First-principles data

| compound | case | functional | remark | result |
|---|---|---|---|---|
| a-In-Ga-O (cation ratio In:Ga = 3:1) | O atom (bonded to 2 In and 2 Ga at 1.85 to 2.60 Å), defect-free, melt-quenched sample 4 | r²SCAN | such values missed their lab check; a learned potential made the glass | ¹⁷O QCC (C_Q) 2.82 MHz; quadrupolar asymmetry parameter η_Q 0.46 |
| low-density amorphous InGaZnO4 (5.24 g/cm³) | O atom (bonded to 2 In and 1 Zn at 2.00 to 2.18 Å), defect-free, melt-quenched sample 2 | HSE06 on r2SCAN geometries | such values missed their lab check; a learned potential made the glass | ¹⁷O QCC (C_Q) 6.01 MHz |
| amorphous multicomponent oxide with In, Ga and Zn cations in a mole ratio of 2:1:1 | O atom (bonded to 1 In, 1 Ga and 1 Zn; 3.26 Å from the defect) at interstitial H (charge +1; as a hydroxyl; nearest metals Ga at 2.5 Å, In at 2.7 Å, In at 3.0 Å, In at 3.3 Å and Zn at 3.5 Å) | r²SCAN | such values missed their lab check; a learned potential made the glass | ¹⁷O QCC (C_Q) 4.76 MHz; quadrupolar asymmetry parameter η_Q 0.52 |
| a-Ga-Zn-O (cation ratio Ga:Zn = 5:1) | O atom (bonded to 3 Ga; to 4 Ga without the defect; 2.34 Å from the defect) at an O vacancy holding one H (charge +1; as H on metal; the missing O was bonded to 2 Ga and 2 Zn; nearest metals Ga at 1.9 Å, Zn at 2.0 Å, Zn at 2.3 Å, Ga at 2.4 Å and Ga at 3.2 Å) | HSE06 on r2SCAN geometries | such values missed their lab check; a learned potential made the glass | ¹⁷O QCC (C_Q) 5.75 MHz |
| amorphous Ga-Zn oxide (Ga:Zn = 1:2) | O atom (bonded to 2 Ga and 1 Zn at 1.83 to 1.97 Å), defect-free, quenched sample 2 | LAK on r2SCAN geometries | such values missed their lab check; a learned potential made the glass | ¹⁷O QCC (C_Q) 3.64 MHz |
| a-In-Zn-O (cation ratio In:Zn = 1:5) | O atom (bonded to 1 In and 3 Zn; 3.06 Å from the defect) at interstitial H (charge +1; as a hydroxyl; nearest metals Zn at 2.4 Å, Zn at 2.4 Å, Zn at 2.6 Å, Zn at 2.7 Å and Zn at 2.7 Å) | LAK on r2SCAN geometries | such values missed their lab check; a learned potential made the glass | ¹⁷O QCC (C_Q) 1.70 MHz |
| amorphous multicomponent oxide with In, Ga and Zn cations in a mole ratio of 5:1:3 | O atom (bonded to 2 In and 2 Zn; 3.15 Å from the defect) at an O vacancy (charge 0; the missing O was bonded to 3 In; nearest metals In at 2.0 Å, Zn at 2.2 Å, In at 2.4 Å, In at 2.5 Å and In at 2.9 Å) | LAK on r2SCAN geometries | such values missed their lab check; a learned potential made the glass; the structure isn't a minimum in HSE06; it may ionize in a larger cell | ¹⁷O QCC (C_Q) 2.90 MHz |
| amorphous In-Ga-Zn oxide (In:Ga:Zn = 2:3:1) | O atom (bonded to 3 In and 1 Zn; 3.57 Å from the defect) at interstitial H (charge +1; as a hydroxyl; nearest metals Ga at 2.6 Å, In at 2.6 Å, Ga at 2.7 Å, In at 2.8 Å and In at 3.0 Å) | r²SCAN | such values missed their lab check; a learned potential made the glass | ¹⁷O QCC (C_Q) -2.18 MHz; quadrupolar asymmetry parameter η_Q 0.82 |
| amorphous Ga-Zn oxide (Ga:Zn = 1:1) | O atom (bonded to 2 Ga and 1 Zn; 2.81 Å from the defect) at an O vacancy holding one H (charge +1; as H on metal; the missing O was bonded to 2 Ga and 2 Zn; nearest metals Zn at 1.6 Å, Zn at 1.9 Å, Ga at 3.1 Å, Zn at 3.1 Å and Ga at 3.2 Å) | HSE06 on r2SCAN geometries | such values missed their lab check; a learned potential made the glass; includes a lasting rearrangement of the glass | ¹⁷O QCC (C_Q) 6.24 MHz |
| a-Ga-Zn-O (cation ratio Ga:Zn = 1:5) | O atom (bonded to 1 Ga and 2 Zn; 3.25 Å from the defect) at an O vacancy holding one H (charge -1; as H on metal; the missing O was bonded to 2 Ga and 1 Zn; nearest metals Ga at 1.7 Å, Zn at 1.8 Å, Ga at 2.5 Å, Zn at 3.1 Å and Zn at 3.3 Å) | HSE06 on r2SCAN geometries | such values missed their lab check; a learned potential made the glass; metals trap two of the electrons, and in HSE06 such forms are almost never as stable as charge +1 | ¹⁷O QCC (C_Q) 3.96 MHz |
| amorphous multicomponent oxide with In, Ga and Zn cations in a mole ratio of 1:3:2 | O atom (bonded to 1 In and 2 Ga; 3.08 Å from the defect) at interstitial H (charge -1; as H on metal; nearest metals In at 1.8 Å, Ga at 2.7 Å, Ga at 2.7 Å, Zn at 2.8 Å and Zn at 2.9 Å) | LAK on r2SCAN geometries | such values missed their lab check; a learned potential made the glass; usually not the lowest form at this charge | ¹⁷O QCC (C_Q) 4.67 MHz |
| a-In-Zn-O (cation ratio In:Zn = 2:1) | O atom (of a hydroxyl; neighbours In at 2.18 Å (which has 5 O), In at 2.30 Å (6 O), In at 2.63 Å (6 O); H at 0.978 Å; 0.98 Å from the defect) at interstitial H (charge +1; as a hydroxyl; nearest metals Zn at 2.7 Å, In at 2.7 Å, In at 2.9 Å, Zn at 3.0 Å and In at 3.2 Å) | HSE06 on r2SCAN geometries | such values missed their lab check; a learned potential made the glass | ¹⁷O QCC (C_Q) -5.57 MHz; quadrupolar asymmetry parameter η_Q 0.08 |
| a-In-Ga-O (cation ratio In:Ga = 1:1) | O atom (bonded to 3 In and 1 Ga; 2.78 Å from the defect) at an O vacancy (charge 0; the missing O was bonded to 3 In and 1 Ga; nearest metals Ga at 1.7 Å, In at 2.0 Å, In at 2.5 Å, In at 2.7 Å and In at 3.2 Å) | r²SCAN | such values missed their lab check; a learned potential made the glass; it may ionize in a larger cell | ¹⁷O QCC (C_Q) -1.37 MHz; quadrupolar asymmetry parameter η_Q 0.84 |
| amorphous In2O3 | O atom (bonded to 4 In at 2.09 to 2.28 Å), defect-free, quenched sample 4 | HSE06 on r2SCAN geometries | such values missed their lab check; a learned potential made the glass | ¹⁷O QCC (C_Q) -0.56 MHz |
| amorphous In-Ga oxide (In:Ga = 2:1) | O atom (neighbours In at 2.14 Å (which has 7 O), In at 2.15 Å (5 O), In at 2.21 Å (6 O), In at 2.41 Å (6 O); 2.91 Å from the defect) at an O vacancy holding two H (charge 0; as two H on metals; the missing O was bonded to 4 In; nearest metals In at 2.1 Å, In at 2.2 Å, In at 2.6 Å, In at 2.6 Å and In at 3.5 Å) | LAK on r2SCAN geometries | such values missed their lab check; a learned potential made the glass | ¹⁷O QCC (C_Q) 3.67 MHz; quadrupolar asymmetry parameter η_Q 0.31 |
| amorphous multicomponent oxide with In, Ga and Zn cations in a mole ratio of 4:2:3 | O atom (bonded to 2 In and 1 Ga; 2.76 Å from the defect) at an O vacancy holding one H (charge -1; as H on metal; the missing O was bonded to 2 In and 1 Ga; nearest metals In at 1.9 Å, In at 2.1 Å, Ga at 2.9 Å, In at 3.1 Å and Ga at 3.2 Å) | r²SCAN | such values missed their lab check; a learned potential made the glass; it may ionize in a larger cell; metals trap two of the electrons, and in HSE06 such forms are almost never as stable as charge +1; includes a lasting rearrangement of the glass | ¹⁷O QCC (C_Q) 4.57 MHz; quadrupolar asymmetry parameter η_Q 0.28 |
| amorphous In-Zn oxide (In:Zn = 1:2) | O atom (bonded to 1 In and 3 Zn; 2.52 Å from the defect) at an O vacancy holding two H (charge 0; as two H on metals; the missing O was bonded to 2 In and 2 Zn; nearest metals Zn at 1.9 Å, In at 2.1 Å, In at 2.2 Å, Zn at 3.0 Å and Zn at 3.3 Å) | LAK on r2SCAN geometries | such values missed their lab check; a learned potential made the glass | ¹⁷O QCC (C_Q) -1.96 MHz |
| amorphous multicomponent oxide with In, Ga and Zn cations in a mole ratio of 2:1:2 | O atom (bonded to 1 In, 1 Ga and 2 Zn; 2.94 Å from the defect) at an O vacancy holding one H (charge -1; as H on metal; the missing O was bonded to 1 In, 1 Ga and 1 Zn; nearest metals Ga at 1.8 Å, Zn at 2.0 Å, In at 2.5 Å, Zn at 3.0 Å and Zn at 3.3 Å) | r²SCAN | such values missed their lab check; a learned potential made the glass; it may ionize in a larger cell; metals trap two of the electrons, and in HSE06 such forms are almost never as stable as charge +1; includes a lasting rearrangement of the glass; the sign means little, as η is near 1 | ¹⁷O QCC (C_Q) 2.13 MHz; quadrupolar asymmetry parameter η_Q 0.94 |
| amorphous multicomponent oxide with In, Ga and Zn cations in a mole ratio of 2:1:3 | O atom (bonded to 2 In and 1 Ga; 3.24 Å from the defect) at an O vacancy holding one H (charge -1; as H on metal; the missing O was bonded to 1 In, 2 Ga and 1 Zn; nearest metals Ga at 1.3 Å, In at 1.7 Å, Zn at 2.7 Å, Ga at 3.1 Å and Zn at 3.3 Å) | LAK on r2SCAN geometries | such values missed their lab check; a learned potential made the glass; metals trap two of the electrons, and in HSE06 such forms are almost never as stable as charge +1 | ¹⁷O QCC (C_Q) 4.17 MHz |
| amorphous multicomponent oxide with In, Ga and Zn cations in a mole ratio of 1:1:2 | O atom (bonded to 2 In and 2 Ga; 3.94 Å from the defect) at interstitial H (charge -1; as H on metal; nearest metals Ga at 1.6 Å, Ga at 2.4 Å, In at 2.4 Å, Zn at 2.5 Å and Zn at 3.2 Å) | LAK on r2SCAN geometries | such values missed their lab check; a learned potential made the glass; usually not the lowest form at this charge | ¹⁷O QCC (C_Q) 1.38 MHz |